| compound | space group | system | method | remark | result |
|---|---|---|---|---|---|
| trithorium tetranitride (Th3N4) | R-3m | La incorporated on the Th sublattice (4-fold site), substitution level 1/21 | DFT (PBEsol) | - | substitutional energy 1.81 eV |
| Co3Zn | R-3m | - | PET-OMat-S (machine-learned potential) | - | E_form 0.03 eV atom⁻¹ |
| BaCaSn2O6 | Pmn21 | S substituting for O (site 1 of 4), 1 in 24 | DFT-LDA | - | calculated largest energy gap near the Fermi level 0.941 eV; calculated energy separation between the highest filled and lowest empty states 0.941 eV |
| SrMg11Pt | C2/m | La incorporated on the Sr sublattice, substitution level 1/4 | DFT-LDA | doubtful: it includes the strain energy of another functional's geometry | substitutional energy -0.24 eV |
| Ag5Al7 | Pm | - | r2SCAN meta-GGA | - | a 5.677 Å; b 3.951 Å; unit-cell edge length c 9.222 Å |
| Nb6CP2 | C2/m | Ta incorporated on the Nb sublattice (14-fold site), substitution level 1/18 | AM05 | doubtful: it includes the strain energy of another functional's geometry | substitutional energy 0.03 eV |
| TaMoS4 | P-6m2 | Cl incorporated on the S sublattice (next to 3 Mo), substitution level 1/16 | r2SCAN+D3(BJ) | - | density of electronic states g(E) within roughly 0.4 eV on either side of the Fermi level 0.414 states/eV per atom |
| CaNi2SiAs | I4mm | (1 0 0) facet, 4.0 Å thick | r2SCAN meta-GGA | - | average distance from each atom to its closest neighbor 2.346 Å; separation of the film's two opposite outermost atomic planes 2.606 Å; minimum distance between any two atoms 2.227 Å |